First-principles data

| Formula | Symmetry | Case | observed | Theory | Remark | Calculated Eg [eV] |
|---|---|---|---|---|---|---|
| Sc8BiSbTe6 | Fmm2 | +1% uniaxial strain along [010] | - | r2SCAN | - | 0.00 |
| ZrTeSe | P1 | P1 order with 54% unlike pairs | - | HSE06 | - | 0.00 |
| Sr3Y2MoO9 | P-3m1 | - | - | B1WC | - | 3.13 |
| TiVS2Se2 | P-3m1 | - | - | HSE06 | - | 0.00 |
| CCl2F3I | Cmce | +2.4% uniaxial strain along [001], other dimensions held | - | HLE16 | - | 2.26 |
| Pt6GaGe | I-42m | +1.6% biaxial strain in the (001) plane | - | HISS+SOC | - | 0.00 |
| SnPbGe4Si10 | Amm2 | +1.5% biaxial strain in the (010) plane, other dimensions held | - | evGW@r2SCAN | - | 0.73 |
| Hf4TiS5Se5 | P3m1 | - | - | optB88-vdW | doubtful: the gap is so narrow that the bands may be crossed or inverted | 0.10 |
| Ti2HgBr4 | C2/m | - | - | TM | - | 0.21 |
| Pb3Sn3Se2Te4 | C2/m | - | - | r2SCAN | - | 0.23 |
| GaBPAs | R3m | +1.2% biaxial strain in the (0001) plane | - | r2SCAN | - | 1.06 |
| Nb5Mo3 | P4/mmm | - | - | HSE06 | - | 0.00 |
| Al | Fm-3m | at 5 GPa | Al (Fm-3m) at ambient pressure: band gap 0 eV (a metal, no gap) | GW (G0W0 from PBEsol) | - | 0.00 |
| RhNiCu3Al5 | P4mm | -1% biaxial strain in the (100) plane | - | HSE06 | - | 0.00 |
| Bi6S2Te7 | C2/m | - | - | GW (G0W0 from r2SCAN) | - | 0.73 |
| Ba2PbMnO6 | P-3m1 | spins up-up-down | - | GW (G0W0 from r2SCAN) | - | 2.97 |
| TaPtSi | Pnma | - | - | MS-B86bl | - | 0.00 |
| SnPb5SeTe5 | Pm | - | - | GW (G0W0 from r2SCAN) | - | 0.67 |
| Zr3SSe5 | Cm | - | - | HSE06 | - | 1.08 |
| TiPt2S2Se4 | Cm | +3% shear strain between [100] and [010] | - | HSE06+D3 | - | 1.05 |
| ScPd2Pb | Fm-3m | - | - | AM05 | - | 0.00 |
| SeO2 (selenium(IV) oxide) | C2/c | - | - | DD-RSH-CAM | - | 5.08 |
| H5AsCl2 | Imm2 | - | - | rev-vdW-DF2 | - | 4.43 |
| WFeRu6 | P4/mmm | - | - | HSE06 | not the ground state | 0.00 |
| C14H18Ag2Cl4N2 | C2/m | +3% biaxial strain in the (001) plane, other dimensions held | - | HSE06+D3 | - | 1.73 |
| ordered Hf0.75Ti0.25S1.5Se0.5 | C2/m | - | - | TM | - | 0.25 |
| CoPd4In3 | P2/m | - | - | HSE12 | - | 0.00 |
| CS2 | Cmce | at 3 GPa | - | HISS | - | 3.47 |
| Cu2CdGeS4 (copper cadmium germanium sulfide) | Pmn21 | at 12 GPa | Cu2CdGeS4 (orthorhombic, Pmn21) at ambient pressure: band gap 2.05 eV | r2SCAN | - | 1.35 |
| Ca2Ta2O7 (calcium pyrotantalate) | Fd-3m | - | - | HSE06 | - | 3.77 |
| Ta4MoSSe9 | R3m | +2.4% biaxial strain in the (0001) plane, other dimensions held | - | rVV10 | - | 0.00 |
| KYO2 | P63/mmc | - | - | HSE06 | - | 5.76 |